DFT results

| Formula | Symmetry | Case | Method | Remark | Result |
|---|---|---|---|---|---|
| hexagonal Hf$_2$CBi(11-20) surface | P6$_3$/mmc | - | r²SCAN | on (11−20), with the saddle 0.78 eV below the gas | r²SCAN barrier height E$_b$ for dissociative chemisorption of gaseous NH$_3$ 0.00 eV |
| inverse perovskite Ti$_3$InN(1 0 0) surface | - | - | r²SCAN | on the Ti2N side of (100), with the saddle 0.03 eV below the gas | r²SCAN barrier height E$_b$ for dissociative chemisorption of gaseous NH$_3$ 0.00 eV |
| hexagonal HfNi$_6$Si$_4$(20-21) surface | P-6m2 | - | r²SCAN | on the NiSi side of (20−21), with the saddle 0.67 eV below the gas | r²SCAN barrier height E$_b$ for dissociative chemisorption of gaseous NH$_3$ 0.00 eV |
| cubic Gd$_3$HgC(1 0 0) surface | Pm-3m | - | r²SCAN | on the Gd2C side of (100), with the saddle 0.11 eV below the gas | r²SCAN barrier height E$_b$ for dissociative chemisorption of gaseous NH$_3$ 0.00 eV |
| orthorhombic ScTi$_2$N$_2$(1 0 3) surface | Immm | - | r²SCAN | on (103), with the saddle 0.06 eV below the gas | r²SCAN barrier height E$_b$ for dissociative chemisorption of gaseous NH$_3$ 0.00 eV |
| rhombohedral ordered Hf$_{0.5}$Ti$_{0.5}$C(10-14) surface | R-3m | - | r²SCAN | on (10−14), with the saddle 0.03 eV below the gas | r²SCAN barrier height E$_b$ for dissociative chemisorption of gaseous NH$_3$ 0.00 eV |
| Ti8CN7 | Fm-3m | (111) surface | r²SCAN | on the first side of (111), with the saddle 1.37 eV below the gas | r²SCAN barrier height E$_b$ for dissociative chemisorption of gaseous NH$_3$ 0.00 eV |
| BaIn4 | I4/mmm | (100) surface | r²SCAN | on (100), N next to Ba, H to Ba and In | r²SCAN barrier height E$_b$ for dissociative chemisorption of gaseous NH$_3$ 0.76 eV; dissociation barrier of adsorbed NH$_3$ (r2SCAN) 1.46 eV; r2SCAN transition-state energy for NH$_3$ dissociation 0.759 eV |
| cubic Sc$_4$Sb$_3$(1 0 0) surface | I-43d | - | r²SCAN | on the second side of (100), with the saddle 0.59 eV below the gas | r²SCAN barrier height E$_b$ for dissociative chemisorption of gaseous NH$_3$ 0.00 eV |
| perovskite strontium ferrate(IV) | - | (2 1 1) face | r²SCAN | on (211) | r²SCAN barrier height E$_b$ for dissociative chemisorption of gaseous NH$_3$ 0.00 eV |
| rhombohedral Sc$_5$Zr$_3$N$_8$(01-12) surface | R-3m | - | r²SCAN | on the Sc3ZrN4 side of (01−12), with the saddle 0.10 eV below the gas | r²SCAN barrier height E$_b$ for dissociative chemisorption of gaseous NH$_3$ 0.00 eV |
| rhombohedral Tm$_4$S$_3$(01-18) surface | R-3m | - | r²SCAN | on (01−18), with the saddle 0.28 eV below the gas | r²SCAN barrier height E$_b$ for dissociative chemisorption of gaseous NH$_3$ 0.00 eV |
| trigonal ordered CuGa$_{0.5}$Al$_{0.5}$O$_2$(10-10) surface | P-3m1 | - | r²SCAN | on (10−10) | r²SCAN barrier height E$_b$ for dissociative chemisorption of gaseous NH$_3$ 0.00 eV |
| monoclinic Ca$_6$Zn$_2$O(1 0 -4) surface | P2$_1$/c | - | r²SCAN | on (10−4), with the saddle 0.05 eV below the gas | r²SCAN barrier height E$_b$ for dissociative chemisorption of gaseous NH$_3$ 0.00 eV |
| hexagonal Dy$_2$Mn$_{12}$P$_7$(10-10) surface | P-6 | - | r²SCAN | on the Mn2P side of (10−10), with the saddle 0.35 eV below the gas | r²SCAN barrier height E$_b$ for dissociative chemisorption of gaseous NH$_3$ 0.00 eV |
| rhombohedral Ca$_2$Ag$_{12}$Ga$_5$(11-20) surface | R-3m | - | r²SCAN | on the Ca2Ag2Ga3 side of (11−20), N next to Ca, H to Ag and Ca | r²SCAN barrier height E$_b$ for dissociative chemisorption of gaseous NH$_3$ 0.21 eV; dissociation barrier of adsorbed NH$_3$ (r2SCAN) 1.18 eV; r2SCAN transition-state energy for NH$_3$ dissociation 0.209 eV |
| Sc3Tl | Pm-3m | (111) surface | r²SCAN | on (111), with the saddle 0.32 eV below the gas | r²SCAN barrier height E$_b$ for dissociative chemisorption of gaseous NH$_3$ 0.00 eV |
| orthorhombic Tb$_4$HgS$_2$(1 3 0) surface | Cmcm | - | r²SCAN | on (130), with the saddle 0.29 eV below the gas | r²SCAN barrier height E$_b$ for dissociative chemisorption of gaseous NH$_3$ 0.00 eV |
| cubic Ca$_3$InO(1 0 0) surface | Pm-3m | - | r²SCAN | on the Ca2O side of (100), with the saddle 0.02 eV below the gas | r²SCAN barrier height E$_b$ for dissociative chemisorption of gaseous NH$_3$ 0.00 eV |
| orthorhombic La$_4$AuGe$_3$(0 0 1) surface | Pmm2 | - | r²SCAN | on the first side of (001), with the saddle 0.10 eV below the gas | r²SCAN barrier height E$_b$ for dissociative chemisorption of gaseous NH$_3$ 0.00 eV |
| monoclinic Ho$_6$P$_5$(1 3 1) surface | C2/m | - | r²SCAN | on (131), with the saddle 0.14 eV below the gas | r²SCAN barrier height E$_b$ for dissociative chemisorption of gaseous NH$_3$ 0.00 eV |
| Sc4Ni3Ga | R-3m | (11-20) surface | r²SCAN | on (11−20), with the saddle 0.43 eV below the gas | r²SCAN barrier height E$_b$ for dissociative chemisorption of gaseous NH$_3$ 0.00 eV |
| orthorhombic ZrCu$_5$B$_2$(1 0 3) surface | Immm | - | r²SCAN | on (103), with the saddle 0.15 eV below the gas | r²SCAN barrier height E$_b$ for dissociative chemisorption of gaseous NH$_3$ 0.00 eV |
| Hf2NiAsP | P63/mmc | (0001) surface | r²SCAN | on (0001), with the saddle 0.52 eV below the gas | r²SCAN barrier height E$_b$ for dissociative chemisorption of gaseous NH$_3$ 0.00 eV |
| Hf3V2Ge3 | P63/mcm | (10-10) surface | r²SCAN | on (10−10), with the saddle 0.24 eV below the gas | r²SCAN barrier height E$_b$ for dissociative chemisorption of gaseous NH$_3$ 0.00 eV |
| Pt2Mo-type MoNi2 | Immm | (110) surface | r²SCAN | on (110), with the saddle 0.18 eV below the gas | r²SCAN barrier height E$_b$ for dissociative chemisorption of gaseous NH$_3$ 0.00 eV |
| orthorhombic Ti$_2$ZnN(1 5 0) surface | Cmcm | - | r²SCAN | on (150), with the saddle 0.21 eV below the gas | r²SCAN barrier height E$_b$ for dissociative chemisorption of gaseous NH$_3$ 0.00 eV |
| α-ThSi2-type LaGe2 | I41/amd | (112) surface | r²SCAN | on (112), N next to La, H to Ge and La | r²SCAN barrier height E$_b$ for dissociative chemisorption of gaseous NH$_3$ 0.32 eV; dissociation barrier of adsorbed NH$_3$ (r2SCAN) 1.19 eV; r2SCAN transition-state energy for NH$_3$ dissociation 0.319 eV; r2SCAN energy of NH$_3$ fragments coadsorbed on neighboring sites -0.31 eV |
| hexagonal Sc$_2$InTe(10-10) surface | P6$_3$/mmc | - | r²SCAN | on (10−10), with the saddle 0.15 eV below the gas | r²SCAN barrier height E$_b$ for dissociative chemisorption of gaseous NH$_3$ 0.00 eV |
| trigonal HfZrO(0001) surface | P3m1 | - | r²SCAN | on the first side of (0001), with the saddle 0.20 eV below the gas | r²SCAN barrier height E$_b$ for dissociative chemisorption of gaseous NH$_3$ 0.00 eV |
| tetragonal ordered Zr$_{0.5}$Ti$_{0.5}$N(1 1 0) surface | P4/mmm | - | r²SCAN | on (110), with the saddle 0.04 eV below the gas | r²SCAN barrier height E$_b$ for dissociative chemisorption of gaseous NH$_3$ 0.00 eV |
| orthorhombic TiCoSi(2 1 0) surface | Pnma | - | r²SCAN | on (210), with the saddle 0.43 eV below the gas | r²SCAN barrier height E$_b$ for dissociative chemisorption of gaseous NH$_3$ 0.00 eV |